Simulation summary

| crystal | symmetry | method | elastic bulk modulus [GPa] | shear modulus [GPa] | elastic modulus (E) [GPa] |
|---|---|---|---|---|---|
| ordered W$_{0.5}$Mo$_{0.5}$B | I4$_{1}$md | DFT-r2SCAN | 344 | 219 | 542 |
| B2 F7 Rb1 | P1 | DFT-r2SCAN | 11 | 6 | 16 |
| Se4 Y2 Zn1 | Fd$\bar{3}$m | r²SCAN+rVV10 | 63 | 26 | 68 |
| F2 O8 P3 Sc1 | P1 | DFT-r2SCAN | 35 | 22 | 54 |
| Al2 O8 P1 V1 | P1 | DFT-r2SCAN | 24 | 22 | 50 |